* CaPtSi<sub>3</sub>Y in Imm2, No. 44: r²SCAN average Bader volume of Ca 12.9 Å³, average Bader volume of Y 15.6 Å³, average Bader volume of Pt 27.7 Å³, average Bader volume of Si 20.6 Å³